Relaxed structures from a DFT study of these cases:
- a Ga vacancy with added H near the interface of pseudomorphic Al0.25Ga0.75N on GaN(0001)
- a Ga vacancy near the interface of pseudomorphic Al0.25Ga0.75N on GaN(0001)

They can include metastable forms and reference structures, such as a clean host or a free molecule. Learned potentials proposed many of the starting structures, and made any amorphous part.

A periodic cell (Al20Ga139HN160), relaxed in r2SCAN:
320
Lattice="12.7344 0 0 0 11.0283 0 0 0 25.7721" pbc="T T T"
N -0.001 1.841 0.714
N 3.183 1.839 0.669
N 6.367 1.841 0.713
N 9.55 1.839 0.668
N 1.589 4.595 0.715
N 4.776 4.595 0.713
N 7.957 4.596 0.711
N 11.143 4.595 0.713
N -0.001 7.353 0.668
N 3.183 7.355 0.714
N 6.367 7.353 0.665
N 9.55 7.355 0.71
N 1.593 10.109 0.714
N 4.773 10.109 0.713
N 7.96 10.109 0.712
N 11.14 10.109 0.713
Ga 1.596 0.923 1.339
Ga 4.769 0.923 1.338
Ga 7.963 0.923 1.337
Ga 11.137 0.923 1.338
Ga 3.183 3.671 1.339
Ga 6.367 3.677 1.349
Ga 9.549 3.672 1.337
Ga 1.586 6.437 1.338
Ga 4.78 6.437 1.337
Ga 7.953 6.437 1.336
Ga 11.146 6.437 1.337
Ga -0.001 9.185 1.338
Ga 3.183 9.191 1.35
Ga 6.367 9.184 1.337
Ga 9.55 9.19 1.348
Ga -0.001 3.677 1.35
N 1.592 0.92 3.294
N 4.772 0.92 3.294
N 7.96 0.92 3.293
N 11.139 0.92 3.294
N 3.182 3.674 3.294
N 6.366 3.676 3.3
N 9.549 3.674 3.293
N 12.733 3.676 3.302
N 1.589 6.435 3.294
N 4.776 6.435 3.293
N 7.956 6.435 3.292
N 11.143 6.435 3.293
N 3.182 9.191 3.301
N 6.366 9.188 3.292
N 9.55 9.19 3.3
N 12.733 9.188 3.294
Ga -0.001 1.837 3.932
Ga 3.182 1.838 3.935
Ga 6.366 1.837 3.931
Ga 9.55 1.838 3.934
Ga 1.591 4.596 3.931
Ga 4.774 4.596 3.931
Ga 7.959 4.596 3.93
Ga 11.14 4.596 3.931
Ga 3.183 7.351 3.931
Ga 6.366 7.352 3.934
Ga 9.549 7.351 3.93
Ga 12.733 7.353 3.934
Ga 1.59 10.11 3.931
Ga 4.775 10.11 3.931
Ga 7.957 10.11 3.93
Ga 11.142 10.11 3.931
N -0.001 1.837 5.887
N 3.182 1.838 5.888
N 6.366 1.838 5.886
N 9.55 1.838 5.888
N 1.591 4.595 5.886
N 4.774 4.595 5.886
N 7.958 4.595 5.885
N 11.141 4.595 5.886
N 3.182 7.352 5.886
N 6.366 7.352 5.887
N 9.549 7.352 5.886
N 12.733 7.352 5.888
N 1.59 10.109 5.886
N 4.774 10.109 5.886
N 7.957 10.109 5.885
N 11.142 10.109 5.886
Ga 1.59 0.918 6.525
Ga 4.774 0.919 6.523
Ga 7.957 0.919 6.523
Ga 11.142 0.918 6.524
Ga 3.182 3.676 6.523
Ga 6.366 3.676 6.523
Ga 9.549 3.676 6.524
Ga 12.733 3.676 6.524
Ga 1.59 6.433 6.524
Ga 4.773 6.433 6.523
Ga 7.958 6.433 6.523
Ga 11.141 6.433 6.523
Ga 3.182 9.19 6.523
Ga 6.366 9.191 6.523
Ga 9.549 9.19 6.523
Ga 12.733 9.19 6.524
N 1.59 0.918 8.479
N 4.774 0.919 8.477
N 7.957 0.919 8.476
N 11.141 0.918 8.478
N 3.181 3.675 8.477
N 6.366 3.675 8.479
N 9.548 3.676 8.478
N 12.733 3.675 8.48
N 1.59 6.432 8.477
N 4.773 6.432 8.477
N 7.957 6.432 8.477
N 11.14 6.432 8.477
N 3.181 9.19 8.479
N 6.365 9.19 8.476
N 9.55 9.19 8.479
N 12.733 9.19 8.478
Ga 3.182 1.837 9.114
Ga 6.366 1.836 9.116
Ga 9.549 1.837 9.114
Ga 12.733 1.836 9.117
Ga 1.591 4.595 9.116
Ga 4.772 4.594 9.114
Ga 7.958 4.596 9.117
Ga 11.14 4.595 9.115
Ga 3.181 7.351 9.116
Ga 6.366 7.352 9.112
Ga 9.549 7.35 9.115
Ga 12.732 7.352 9.114
Ga 1.589 10.109 9.118
Ga 4.774 10.109 9.115
Ga 7.957 10.11 9.114
Ga 11.142 10.109 9.116
N 3.182 1.837 11.067
N 6.366 1.833 11.071
N 9.55 1.836 11.066
N 12.733 1.834 11.072
N 1.592 4.595 11.071
N 4.771 4.593 11.068
N 7.96 4.597 11.073
N 11.139 4.594 11.069
N 3.181 7.349 11.07
N 9.549 7.349 11.07
N 6.366 7.352 11.064
N 12.732 7.351 11.066
N 1.588 10.108 11.074
N 4.775 10.11 11.07
N 7.956 10.111 11.067
N 11.144 10.109 11.071
Ga 1.592 0.918 11.713
Ga 4.772 0.918 11.712
Ga 7.959 0.918 11.712
Ga 11.139 0.918 11.713
Ga 3.181 3.673 11.711
Ga 6.364 3.674 11.697
Ga 9.551 3.672 11.709
Ga 12.733 3.675 11.7
Ga 1.588 6.433 11.712
Ga 4.774 6.431 11.705
Ga 7.956 6.437 11.712
Ga 11.141 6.432 11.71
Ga 3.183 9.188 11.703
Ga 6.366 9.19 11.707
Ga 9.548 9.189 11.7
Ga 12.732 9.187 11.714
N 6.365 3.676 13.644
N 12.733 3.674 13.647
N 3.184 9.188 13.65
N 9.547 9.192 13.641
N 1.622 0.934 13.672
N 4.743 0.937 13.671
N 7.989 0.939 13.671
N 11.11 0.936 13.671
N 3.181 3.639 13.671
N 9.549 3.64 13.669
N 1.558 6.45 13.671
N 4.801 6.445 13.659
N 11.172 6.445 13.663
N 7.926 6.452 13.676
N 6.368 9.161 13.659
N 12.731 9.153 13.673
Ga -0.001 1.836 14.289
Al 3.182 1.836 14.276
Ga 6.365 1.837 14.287
Al 9.55 1.837 14.275
Ga 1.589 4.595 14.288
Ga 4.773 4.596 14.287
Ga 7.957 4.6 14.268
Ga 11.142 4.596 14.287
Ga 3.186 7.349 14.289
Al 6.363 7.356 14.278
Ga 9.543 7.35 14.31
Al 12.728 7.35 14.275
Ga 1.591 10.106 14.29
Ga 4.779 10.106 14.293
Ga 7.959 10.108 14.289
Ga 11.136 10.106 14.293
N 6.208 7.436 16.125
N 3.18 1.84 16.17
N 9.55 1.841 16.17
N 0.004 1.877 16.245
N 6.365 1.874 16.244
N 7.925 4.505 16.224
N 1.559 4.576 16.245
N 4.798 4.573 16.245
N 11.179 4.573 16.245
N 0.015 7.352 16.173
N 3.167 7.385 16.245
N 9.716 7.474 16.2
N 1.623 10.091 16.247
N 4.739 10.107 16.248
N 7.99 10.098 16.246
N 11.123 10.113 16.248
H 7.943 5.478 16.55
Al 0.003 3.675 16.848
Al 3.187 9.19 16.847
Ga 1.598 0.921 16.85
Ga 4.767 0.926 16.852
Ga 7.964 0.924 16.851
Ga 11.139 0.932 16.853
Ga 3.178 3.668 16.852
Al 6.34 3.664 16.857
Ga 9.572 3.661 16.859
Ga 1.586 6.426 16.86
Ga 4.791 6.428 16.863
Ga 11.142 6.426 16.863
Ga 6.379 9.175 16.858
Al 9.55 9.2 16.855
Ga 12.731 9.185 16.85
N 0 3.677 18.74
N 6.362 3.675 18.741
N 3.183 9.191 18.739
N 9.553 9.202 18.745
N 1.625 0.939 18.808
N 4.74 0.943 18.809
N 7.992 0.942 18.809
N 11.111 0.943 18.81
N 3.182 3.639 18.809
N 9.554 3.635 18.809
N 11.185 6.449 18.814
N 1.558 6.45 18.812
N 4.797 6.451 18.814
N 0 9.153 18.808
N 6.364 9.165 18.812
N 7.93 6.453 18.973
Ga 0.001 1.846 19.414
Al 3.182 1.84 19.413
Ga 6.367 1.844 19.415
Al 9.551 1.837 19.414
Ga 1.585 4.592 19.417
Ga 4.779 4.594 19.417
Ga 7.955 4.595 19.398
Ga 11.149 4.594 19.417
Al 0.002 7.354 19.414
Ga 3.181 7.361 19.415
Al 6.361 7.36 19.39
Ga 9.549 7.36 19.385
Ga 1.597 10.107 19.411
Ga 4.768 10.111 19.412
Ga 7.964 10.107 19.414
Ga 11.139 10.109 19.413
N 3.182 1.84 21.302
N 9.552 1.838 21.302
N 0.003 7.354 21.303
N 6.356 7.36 21.304
N 0.001 1.878 21.372
N 6.366 1.875 21.372
N 1.558 4.577 21.374
N 4.806 4.577 21.373
N 7.927 4.568 21.377
N 11.176 4.576 21.374
N 3.18 7.392 21.373
N 9.561 7.396 21.374
N 1.625 10.092 21.37
N 4.739 10.094 21.371
N 7.991 10.094 21.373
N 11.113 10.095 21.372
Ga 1.598 0.924 21.975
Ga 4.767 0.924 21.975
Ga 7.965 0.925 21.975
Ga 11.137 0.925 21.975
Al 0 3.677 21.977
Ga 3.182 3.669 21.976
Al 6.364 3.675 21.975
Ga 9.553 3.668 21.974
Ga 1.585 6.438 21.976
Ga 4.778 6.438 21.973
Ga 7.953 6.441 21.951
Ga 11.151 6.439 21.972
Ga 0 9.185 21.974
Al 3.182 9.192 21.975
Ga 6.365 9.189 21.972
Al 9.553 9.195 21.971
N 1.626 0.94 23.932
N 4.74 0.941 23.932
N 7.993 0.941 23.931
N 11.107 0.941 23.932
N 3.183 3.637 23.932
N 9.551 3.637 23.932
N 0 3.677 23.869
N 6.366 3.677 23.868
N 1.556 6.454 23.933
N 4.809 6.454 23.931
N 7.924 6.455 23.92
N 11.178 6.454 23.931
N 0 9.151 23.931
N 3.183 9.192 23.868
N 6.366 9.152 23.93
N 9.551 9.192 23.866
Ga 0 1.843 24.534
Al 3.183 1.839 24.543
Ga 6.367 1.843 24.533
Al 9.55 1.839 24.542
Ga 1.587 4.594 24.534
Ga 4.778 4.594 24.533
Ga 7.954 4.597 24.528
Ga 11.146 4.594 24.533
Al 0 7.354 24.542
Ga 3.183 7.358 24.533
Al 6.368 7.353 24.536
Ga 9.548 7.357 24.527
Ga 1.595 10.108 24.534
Ga 4.77 10.108 24.533
Ga 7.963 10.108 24.531
Ga 11.139 10.108 24.533

A periodic cell (Al20Ga139HN160, charge +1, net moment 1 μB), relaxed in r2SCAN:
320
Lattice="12.7344 0 0 0 11.0283 0 0 0 25.7721" pbc="T T T"
N 0 1.841 0.714
N 3.183 1.839 0.669
N 6.367 1.841 0.714
N 9.551 1.839 0.669
N 1.59 4.595 0.714
N 4.777 4.595 0.713
N 7.957 4.596 0.711
N 11.144 4.595 0.713
N 0 7.353 0.669
N 3.184 7.355 0.714
N 6.368 7.353 0.666
N 9.55 7.355 0.711
N 1.593 10.109 0.714
N 4.774 10.109 0.714
N 7.96 10.109 0.713
N 11.141 10.109 0.713
Ga 1.598 0.923 1.336
Ga 4.771 0.923 1.335
Ga 7.965 0.923 1.335
Ga 11.138 0.923 1.335
Ga 0.001 3.677 1.347
Ga 3.184 3.671 1.335
Ga 6.369 3.677 1.346
Ga 9.551 3.672 1.334
Ga 1.587 6.437 1.335
Ga 4.782 6.437 1.334
Ga 7.955 6.437 1.334
Ga 11.148 6.437 1.334
Ga 0.001 9.185 1.335
Ga 3.184 9.191 1.347
Ga 6.368 9.185 1.334
Ga 9.552 9.19 1.345
N 1.592 0.921 3.293
N 4.772 0.921 3.293
N 7.959 0.921 3.292
N 11.139 0.921 3.293
N 3.182 3.675 3.293
N 6.366 3.677 3.299
N 9.549 3.675 3.292
N 12.733 3.677 3.3
N 1.588 6.435 3.293
N 4.776 6.435 3.292
N 7.955 6.435 3.292
N 11.143 6.435 3.292
N 3.182 9.191 3.3
N 6.365 9.188 3.292
N 9.549 9.191 3.299
N 12.733 9.189 3.293
Ga 3.181 1.839 3.934
Ga 6.364 1.838 3.93
Ga 9.548 1.839 3.933
Ga 12.731 1.838 3.931
Ga 1.59 4.596 3.93
Ga 4.772 4.596 3.93
Ga 7.957 4.596 3.93
Ga 11.139 4.596 3.93
Ga 3.181 7.352 3.93
Ga 6.364 7.353 3.933
Ga 9.548 7.352 3.93
Ga 12.731 7.353 3.934
Ga 1.588 10.11 3.93
Ga 4.773 10.11 3.93
Ga 7.955 10.11 3.929
Ga 11.14 10.11 3.93
N 0 1.837 5.885
N 3.183 1.838 5.887
N 6.366 1.838 5.884
N 9.55 1.838 5.886
N 1.591 4.595 5.885
N 4.774 4.595 5.885
N 7.959 4.595 5.884
N 11.142 4.595 5.885
N -0.001 7.352 5.886
N 3.183 7.352 5.885
N 6.367 7.352 5.886
N 9.55 7.351 5.884
N 1.591 10.109 5.885
N 4.775 10.109 5.884
N 7.958 10.109 5.884
N 11.143 10.109 5.884
Ga 1.592 0.918 6.526
Ga 4.776 0.918 6.525
Ga 7.959 0.918 6.524
Ga 11.144 0.918 6.525
Ga 0.001 3.675 6.525
Ga 3.184 3.676 6.525
Ga 6.368 3.676 6.525
Ga 9.552 3.676 6.525
Ga 1.593 6.432 6.525
Ga 4.776 6.433 6.525
Ga 7.96 6.432 6.525
Ga 11.143 6.433 6.525
Ga 0.001 9.19 6.525
Ga 3.184 9.19 6.525
Ga 6.368 9.19 6.525
Ga 9.552 9.19 6.524
N 1.59 0.918 8.477
N 4.773 0.918 8.476
N 7.957 0.919 8.474
N 11.141 0.918 8.476
N 3.181 3.675 8.476
N 6.365 3.675 8.478
N 9.549 3.676 8.476
N 12.733 3.675 8.478
N 1.59 6.432 8.476
N 4.773 6.433 8.476
N 7.957 6.432 8.476
N 11.141 6.432 8.476
N 3.181 9.19 8.478
N 6.365 9.19 8.475
N 9.55 9.19 8.477
N 12.733 9.19 8.476
Ga 3.18 1.837 9.118
Ga 6.364 1.835 9.118
Ga 9.548 1.837 9.116
Ga 12.731 1.836 9.12
Ga 1.59 4.595 9.12
Ga 4.771 4.595 9.118
Ga 7.957 4.595 9.119
Ga 11.139 4.595 9.118
Ga 3.18 7.351 9.119
Ga 6.364 7.352 9.116
Ga 9.548 7.35 9.118
Ga 12.732 7.352 9.118
Ga 1.588 10.109 9.121
Ga 4.773 10.109 9.119
Ga 7.955 10.11 9.117
Ga 11.141 10.109 9.12
N -0.001 1.834 11.071
N 3.182 1.837 11.066
N 6.365 1.833 11.069
N 9.55 1.836 11.064
N 1.593 4.596 11.071
N 4.771 4.594 11.068
N 7.96 4.594 11.071
N 11.14 4.595 11.068
N 3.182 7.349 11.07
N 9.55 7.349 11.069
N -0.001 7.351 11.065
N 6.366 7.351 11.064
N 1.588 10.108 11.072
N 4.775 10.11 11.069
N 7.956 10.111 11.066
N 11.144 10.109 11.07
Ga 1.593 0.918 11.717
Ga 4.773 0.918 11.716
Ga 7.96 0.918 11.715
Ga 11.141 0.917 11.716
Ga 0 3.675 11.704
Ga 3.183 3.673 11.716
Ga 6.364 3.673 11.7
Ga 9.553 3.671 11.711
Ga 1.589 6.433 11.717
Ga 4.776 6.432 11.711
Ga 7.958 6.434 11.711
Ga 11.143 6.432 11.715
Ga -0.001 9.186 11.718
Ga 3.184 9.188 11.707
Ga 6.368 9.19 11.71
Ga 9.55 9.19 11.703
N -0.001 3.674 13.647
N 6.364 3.673 13.643
N 3.184 9.187 13.649
N 9.546 9.19 13.641
N 1.621 0.934 13.671
N 4.742 0.934 13.67
N 7.989 0.938 13.67
N 11.111 0.934 13.67
N 3.182 3.639 13.671
N 9.551 3.637 13.666
N 4.806 6.447 13.663
N 7.928 6.445 13.672
N 11.171 6.447 13.665
N 1.559 6.45 13.672
N 6.37 9.158 13.661
N 12.731 9.152 13.673
Al 3.182 1.836 14.278
Ga 6.364 1.835 14.289
Al 9.551 1.836 14.276
Ga 12.733 1.836 14.291
Ga 1.59 4.595 14.291
Ga 4.774 4.595 14.29
Ga 7.957 4.593 14.265
Ga 11.142 4.595 14.289
Ga 3.186 7.349 14.294
Ga 9.539 7.348 14.3
Al 12.728 7.349 14.28
Al 6.373 7.352 14.267
Ga 1.591 10.105 14.293
Ga 4.777 10.105 14.295
Ga 7.959 10.108 14.292
Ga 11.136 10.105 14.295
N 6.229 7.438 16.129
N 3.18 1.839 16.17
N 9.551 1.839 16.169
N 0.003 1.876 16.245
N 6.363 1.872 16.244
N 7.924 4.498 16.221
N 1.56 4.577 16.245
N 4.8 4.573 16.245
N 11.177 4.573 16.244
N 0.006 7.349 16.173
N 3.178 7.384 16.248
N 9.69 7.473 16.203
N 1.622 10.089 16.247
N 4.742 10.101 16.248
N 7.989 10.105 16.246
N 11.116 10.107 16.248
H 7.945 5.473 16.537
Al 0.003 3.675 16.848
Al 3.187 9.188 16.847
Ga 1.597 0.919 16.851
Ga 4.764 0.923 16.852
Ga 7.964 0.928 16.853
Ga 11.14 0.928 16.853
Ga 3.177 3.667 16.853
Al 6.337 3.66 16.856
Ga 9.575 3.657 16.858
Ga 1.586 6.433 16.855
Ga 4.784 6.424 16.867
Ga 11.146 6.425 16.863
Ga 6.381 9.193 16.864
Al 9.543 9.211 16.86
Ga 12.73 9.181 16.85
N -0.001 3.678 18.74
N 6.361 3.674 18.74
N 3.182 9.191 18.739
N 9.551 9.205 18.746
N 1.624 0.94 18.808
N 4.739 0.943 18.809
N 7.991 0.943 18.81
N 11.111 0.943 18.809
N 3.182 3.64 18.809
N 9.555 3.635 18.807
N 11.184 6.45 18.813
N 1.558 6.452 18.81
N 4.798 6.451 18.815
N -0.001 9.153 18.808
N 6.363 9.168 18.814
N 7.929 6.456 18.985
Ga 0.001 1.847 19.413
Al 3.181 1.841 19.412
Ga 6.364 1.842 19.416
Al 9.552 1.836 19.414
Ga 1.585 4.593 19.415
Ga 4.778 4.594 19.419
Ga 7.954 4.574 19.402
Ga 11.149 4.593 19.417
Al 0.003 7.354 19.413
Ga 3.177 7.361 19.415
Al 6.344 7.371 19.4
Ga 9.567 7.372 19.393
Ga 1.596 10.107 19.411
Ga 4.764 10.113 19.413
Ga 7.963 10.111 19.419
Ga 11.141 10.112 19.414
N 3.182 1.84 21.302
N 9.551 1.839 21.303
N 0.001 7.354 21.302
N 6.358 7.36 21.302
N 0 1.879 21.372
N 6.365 1.877 21.373
N 1.558 4.578 21.373
N 4.806 4.577 21.375
N 7.926 4.571 21.372
N 11.176 4.577 21.374
N 3.181 7.393 21.373
N 9.559 7.397 21.371
N 1.624 10.092 21.371
N 4.739 10.094 21.373
N 7.991 10.095 21.376
N 11.112 10.095 21.373
Ga 1.597 0.924 21.972
Ga 4.766 0.925 21.974
Ga 7.965 0.926 21.974
Ga 11.137 0.925 21.974
Al 0 3.678 21.975
Ga 3.181 3.67 21.974
Al 6.365 3.676 21.974
Ga 9.552 3.669 21.973
Ga 1.584 6.439 21.974
Ga 4.778 6.438 21.973
Ga 7.953 6.442 21.955
Ga 11.15 6.439 21.971
Ga 0 9.185 21.972
Al 3.182 9.193 21.974
Ga 6.365 9.189 21.973
Al 9.552 9.195 21.973
N 1.625 0.941 23.932
N 4.739 0.941 23.933
N 7.993 0.942 23.933
N 11.107 0.941 23.933
N 3.182 3.637 23.933
N 9.55 3.638 23.932
N -0.001 3.678 23.87
N 6.366 3.678 23.869
N 1.556 6.455 23.933
N 4.808 6.455 23.932
N 7.923 6.455 23.922
N 11.177 6.455 23.931
N -0.001 9.152 23.932
N 3.182 9.192 23.869
N 6.366 9.153 23.932
N 9.55 9.193 23.869
Ga -0.001 1.843 24.53
Al 3.182 1.839 24.54
Ga 6.366 1.844 24.53
Al 9.55 1.84 24.539
Ga 1.587 4.595 24.53
Ga 4.777 4.595 24.529
Ga 7.954 4.597 24.525
Ga 11.145 4.595 24.529
Al -0.001 7.354 24.539
Ga 3.182 7.358 24.529
Al 6.367 7.353 24.535
Ga 9.548 7.357 24.525
Ga 1.594 10.109 24.529
Ga 4.77 10.109 24.529
Ga 7.962 10.109 24.529
Ga 11.138 10.109 24.529

A periodic cell (Al20Ga139HN160, charge +1, net moment 1 μB), relaxed in r2SCAN:
320
Lattice="12.7344 0 0 0 11.0283 0 0 0 25.7721" pbc="T T T"
N 3.182 1.837 0.669
N 6.366 1.839 0.713
N 9.55 1.838 0.669
N 12.733 1.839 0.714
N 1.589 4.594 0.714
N 4.776 4.594 0.713
N 7.956 4.594 0.711
N 11.143 4.594 0.713
N 3.182 7.354 0.714
N 6.367 7.351 0.666
N 9.549 7.353 0.711
N 12.733 7.352 0.669
N 1.592 10.108 0.714
N 4.772 10.107 0.714
N 7.96 10.108 0.713
N 11.14 10.108 0.714
Ga 1.596 0.921 1.336
Ga 4.77 0.921 1.335
Ga 7.964 0.921 1.335
Ga 11.137 0.921 1.335
Ga -0.001 3.675 1.347
Ga 3.183 3.67 1.335
Ga 6.367 3.676 1.345
Ga 9.55 3.67 1.334
Ga 1.586 6.435 1.335
Ga 4.781 6.436 1.334
Ga 7.954 6.435 1.333
Ga 11.147 6.436 1.334
Ga 0 9.184 1.335
Ga 3.183 9.19 1.347
Ga 6.367 9.183 1.334
Ga 9.55 9.189 1.346
N 1.591 0.92 3.293
N 4.771 0.92 3.293
N 7.959 0.92 3.292
N 11.139 0.92 3.293
N 3.182 3.674 3.293
N 6.365 3.676 3.299
N 9.549 3.674 3.292
N 12.732 3.676 3.3
N 1.588 6.435 3.293
N 4.775 6.435 3.292
N 7.955 6.434 3.292
N 11.142 6.435 3.292
N 3.182 9.191 3.3
N 6.365 9.188 3.292
N 9.549 9.19 3.299
N 12.732 9.188 3.293
Ga 3.18 1.838 3.934
Ga 6.364 1.837 3.93
Ga 9.547 1.839 3.933
Ga 12.731 1.837 3.93
Ga 1.589 4.596 3.93
Ga 4.771 4.596 3.93
Ga 7.957 4.596 3.93
Ga 11.138 4.596 3.93
Ga 3.18 7.351 3.93
Ga 6.364 7.352 3.933
Ga 9.547 7.352 3.93
Ga 12.731 7.352 3.934
Ga 1.588 10.11 3.93
Ga 4.773 10.11 3.93
Ga 7.955 10.11 3.93
Ga 11.14 10.11 3.93
N 0 1.838 5.885
N 3.183 1.838 5.886
N 6.367 1.838 5.884
N 9.55 1.839 5.886
N 1.592 4.596 5.884
N 4.775 4.596 5.884
N 7.959 4.596 5.884
N 11.142 4.596 5.884
N 0 7.353 5.886
N 3.183 7.352 5.884
N 6.367 7.353 5.886
N 9.55 7.353 5.884
N 1.591 10.11 5.885
N 4.775 10.11 5.885
N 7.958 10.11 5.884
N 11.143 10.11 5.885
Ga 1.593 0.919 6.526
Ga 4.777 0.919 6.525
Ga 7.96 0.919 6.525
Ga 11.144 0.919 6.525
Ga 0.001 3.676 6.525
Ga 3.184 3.676 6.525
Ga 6.368 3.676 6.524
Ga 9.552 3.677 6.525
Ga 1.593 6.433 6.525
Ga 4.776 6.433 6.525
Ga 7.96 6.433 6.525
Ga 11.143 6.433 6.525
Ga 0.001 9.191 6.525
Ga 3.185 9.191 6.525
Ga 6.368 9.191 6.525
Ga 9.552 9.191 6.525
N 1.591 0.92 8.477
N 4.774 0.92 8.476
N 7.958 0.921 8.475
N 11.142 0.92 8.476
N -0.001 3.677 8.478
N 3.182 3.677 8.475
N 6.366 3.677 8.477
N 9.55 3.678 8.476
N 1.591 6.434 8.476
N 4.774 6.434 8.475
N 7.959 6.435 8.476
N 11.142 6.435 8.476
N -0.001 9.192 8.476
N 3.183 9.191 8.478
N 6.366 9.192 8.476
N 9.55 9.192 8.478
Ga 3.182 1.839 9.118
Ga 6.365 1.838 9.12
Ga 9.548 1.84 9.117
Ga 12.732 1.838 9.12
Ga 1.591 4.597 9.119
Ga 4.771 4.596 9.117
Ga 7.958 4.597 9.118
Ga 11.14 4.597 9.118
Ga -0.001 7.354 9.117
Ga 3.181 7.352 9.118
Ga 6.365 7.353 9.116
Ga 9.549 7.353 9.119
Ga 1.589 10.111 9.12
Ga 4.774 10.111 9.119
Ga 7.956 10.112 9.118
Ga 11.142 10.112 9.119
N 0 1.837 11.071
N 3.184 1.839 11.066
N 6.367 1.837 11.07
N 9.55 1.84 11.065
N 1.594 4.598 11.07
N 4.771 4.596 11.066
N 7.961 4.598 11.069
N 11.141 4.598 11.068
N 0.002 7.354 11.064
N 3.183 7.351 11.068
N 6.367 7.353 11.064
N 9.552 7.352 11.071
N 1.591 10.111 11.071
N 4.777 10.112 11.07
N 7.957 10.115 11.069
N 11.146 10.114 11.07
Ga 1.595 0.92 11.716
Ga 4.775 0.921 11.717
Ga 7.961 0.923 11.718
Ga 11.141 0.923 11.716
Ga 0.001 3.677 11.704
Ga 3.184 3.675 11.716
Ga 6.367 3.678 11.703
Ga 9.551 3.677 11.715
Ga 1.593 6.435 11.715
Ga 4.776 6.433 11.71
Ga 7.958 6.434 11.711
Ga 11.148 6.435 11.711
Ga 0.002 9.19 11.715
Ga 3.186 9.19 11.706
Ga 6.369 9.191 11.712
Ga 9.552 9.195 11.701
N -0.001 3.677 13.647
N 6.364 3.68 13.642
N 3.187 9.189 13.649
N 9.552 9.196 13.644
N 1.622 0.936 13.671
N 4.744 0.937 13.672
N 7.989 0.942 13.673
N 11.11 0.941 13.671
N 3.181 3.639 13.67
N 9.552 3.646 13.665
N 4.806 6.446 13.661
N 1.563 6.451 13.67
N 7.933 6.454 13.672
N 11.177 6.453 13.666
N 0.001 9.156 13.671
N 6.372 9.157 13.664
Ga 0 1.84 14.291
Al 3.183 1.837 14.278
Ga 6.365 1.846 14.295
Al 9.549 1.846 14.28
Ga 1.591 4.595 14.291
Ga 4.774 4.595 14.292
Ga 7.955 4.608 14.301
Ga 11.141 4.596 14.288
Ga 3.189 7.35 14.294
Al 6.371 7.347 14.267
Al 0.003 7.354 14.276
Ga 9.552 7.356 14.265
Ga 1.595 10.108 14.292
Ga 4.78 10.107 14.294
Ga 7.958 10.113 14.291
Ga 11.144 10.114 14.289
N 6.224 7.429 16.129
N 3.178 1.836 16.171
N 9.557 1.835 16.173
N 0.002 1.873 16.245
N 6.353 1.866 16.249
N 7.922 4.416 16.204
N 1.556 4.576 16.245
N 4.792 4.571 16.246
N 11.178 4.578 16.244
N 0.001 7.354 16.168
N 3.173 7.382 16.247
N 9.619 7.433 16.22
N 1.624 10.089 16.246
N 4.742 10.094 16.247
N 7.991 10.101 16.246
N 11.117 10.096 16.244
H 8.785 6.928 16.539
Al 0.001 3.673 16.848
Al 3.186 9.183 16.847
Ga 1.597 0.919 16.852
Ga 4.76 0.92 16.855
Ga 7.961 0.935 16.851
Ga 11.142 0.926 16.853
Ga 3.175 3.666 16.853
Al 6.343 3.675 16.861
Ga 9.559 3.678 16.863
Ga 1.584 6.433 16.852
Ga 4.78 6.419 16.864
Ga 11.172 6.423 16.857
Ga 0.003 9.183 16.852
Ga 6.379 9.19 16.867
Al 9.552 9.227 16.856
N 6.353 3.668 18.747
N 12.731 3.675 18.739
N 3.18 9.188 18.739
N 9.55 9.197 18.739
N 1.621 0.937 18.809
N 4.735 0.937 18.811
N 7.989 0.939 18.809
N 11.11 0.937 18.809
N 3.177 3.636 18.81
N 9.556 3.632 18.813
N 1.553 6.449 18.808
N 4.793 6.447 18.814
N 11.18 6.45 18.806
N 6.362 9.162 18.815
N 12.733 9.151 18.808
N 7.923 6.447 18.985
Al 3.178 1.838 19.413
Ga 6.361 1.839 19.415
Al 9.551 1.834 19.412
Ga 12.733 1.845 19.414
Ga 1.582 4.59 19.414
Ga 4.774 4.59 19.42
Ga 7.949 4.571 19.393
Ga 11.146 4.59 19.417
Al 0.001 7.352 19.413
Ga 3.174 7.357 19.414
Al 6.339 7.363 19.4
Ga 9.566 7.366 19.401
Ga 1.596 10.105 19.412
Ga 4.762 10.109 19.415
Ga 7.962 10.108 19.417
Ga 11.14 10.108 19.415
N 3.18 1.837 21.303
N 9.55 1.835 21.302
N 6.355 7.356 21.302
N 12.732 7.352 21.302
N 6.363 1.872 21.374
N 12.732 1.875 21.372
N 1.556 4.575 21.373
N 4.803 4.574 21.376
N 7.923 4.565 21.371
N 11.174 4.575 21.373
N 3.178 7.389 21.373
N 9.554 7.392 21.371
N 1.622 10.09 21.372
N 4.737 10.09 21.373
N 7.99 10.09 21.374
N 11.109 10.09 21.372
Ga 1.595 0.921 21.973
Ga 4.764 0.922 21.974
Ga 7.963 0.923 21.973
Ga 11.135 0.922 21.974
Ga 3.179 3.667 21.974
Al 6.363 3.672 21.973
Ga 9.549 3.666 21.971
Al 12.732 3.675 21.975
Ga 1.582 6.435 21.974
Ga 4.775 6.435 21.973
Ga 7.948 6.434 21.954
Ga 11.148 6.435 21.973
Al 3.18 9.189 21.974
Ga 6.364 9.185 21.972
Al 9.549 9.192 21.974
Ga 12.733 9.182 21.973
N 1.623 0.938 23.932
N 4.737 0.938 23.933
N 7.991 0.939 23.933
N 11.105 0.938 23.933
N 3.18 3.635 23.933
N 9.549 3.635 23.931
N 6.364 3.675 23.869
N 12.732 3.675 23.87
N 1.554 6.452 23.933
N 4.806 6.452 23.932
N 7.921 6.452 23.922
N 11.175 6.452 23.932
N 12.732 9.149 23.932
N 3.18 9.189 23.87
N 6.364 9.15 23.931
N 9.548 9.19 23.868
Al 3.18 1.837 24.54
Ga 6.364 1.841 24.529
Al 9.548 1.837 24.539
Ga 12.731 1.841 24.53
Ga 1.585 4.592 24.53
Ga 4.776 4.592 24.529
Ga 7.953 4.594 24.524
Ga 11.143 4.592 24.529
Ga 3.18 7.356 24.53
Al 6.365 7.351 24.535
Ga 9.546 7.354 24.525
Al 12.731 7.352 24.539
Ga 1.592 10.106 24.53
Ga 4.769 10.106 24.529
Ga 7.96 10.107 24.529
Ga 11.136 10.106 24.529
